| Compound | Symmetry | Case | Functional | E_f [eV] |
|---|---|---|---|---|
| trigonal HfTiRuN₃ | P3m1, No. 156 | neutral Ti monovacancy, 24-atom host supercell, chemical potentials taken from the elemental phases | PBEsol | 2.31 |